{"compound": "an O vacancy with added N near the interface of monoclinic HfO2(001) on amorphous SiO2", "system": "0.5 Å into the monoclinic HfO2 from interface 2", "method": "r2SCAN meta-GGA", "remark": "one site in one model; involves a charge at which the stack's own anions bond to each other; the same calculation in HSE06 missed its lab check", "transition level above valence band of monoclinic HfO2 (+2/+1) [eV]": 0.30, "transition level above valence band of monoclinic HfO2 (+2/0) [eV]": 0.20, "transition level above valence band of monoclinic HfO2 (+1/0) [eV]": 0.10}